Computed values

* monoclinic Pb3SnS4 (space group P21/m, no. 11), Li_Pb (site 2 of 3), 1 of 12 replaced: rev-vdW-DF2 (remark: doubtful) substitution energy -0.50 eV
* triclinic Ge5Si3C6 (space group P1, no. 1): r²SCAN near-Fermi-level density of states (DOS, window half-width ≈ 0.4 eV) 0.101 states/eV per atom